In3AlP2As2 (space group Pmm2) was studied in GGA-PBE, where its mean atomic volume equals 26.4 Å^3/atom.
Within GGA-PBE, PtAgPb (space group Imma) (+2.25% shear strain between [010] and [100]) is found to have a theoretical VBM–CBM gap of 0.00 eV.